| compound | system | method | remark | ¹¹⁵In nuclear quadrupole coupling constant (C_Q) [MHz] | EFG asymmetry parameter η |
|---|---|---|---|---|---|
| InGaZnO₄ in a low-density amorphous state at 5.24 g/cm³ | In atom (bonded to 5 O; 3.94 Å from the defect) at interstitial H (charge +1; as a hydroxyl; nearest metals Ga at 2.4 Å, Zn at 2.4 Å, In at 3.1 Å, Ga at 3.3 Å and Ga at 3.3 Å) | r²SCAN | such values missed their lab check, which had only other elements; a learned potential made the glass | 365 | 0.44 |